DFT results

ωB97X-D3(BJ) run on gaseous TaHF⁻, triplet, anion of: fluorohydridotantalum finished: Ta–H distance = 1.885 Å, Ta–F distance = 1.921 Å, θ_F-Ta-H = 150 °
ωB97X-D3(BJ) run on gaseous TaHF, name: fluorohydridotantalum (remark: a ground state's spin is unsure) finished: Ta–H distance = 1.817 Å, Ta–F distance = 1.871 Å, θ_F-Ta-H = 133 °
ωB97X-D3(BJ) run on gas-phase abstraction TaH3Cp2 + H → TaH2Cp2 + H2 finished: Ta–H interatomic distance for the bond that reacts in the first reactant = 1.77 Å, Ta-H Mayer BO (reacting bond, reactant 1) = 0.92, Hirshfeld charge of Ta in the first reactant = 0.25 e